Simulation summary

| formula | space group | theory | result |
|---|---|---|---|
| F6GeSi | #69 | r2SCAN+rVV10 | band gap pressure coefficient -53.5 meV/GPa; calculated hydrostatic deformation potential of the gap (dE_g/dlnV) 1.00 eV; calculated a_V (lowest direct gap) 0.87 eV; B 18.6 GPa |
| InNiPtZr | #216 | r²SCAN | average QTAIM charge of Zr 1.70 e; average QTAIM charge of Ni -0.53 e; average QTAIM charge of Pt -1.57 e; average QTAIM charge of In 0.40 e |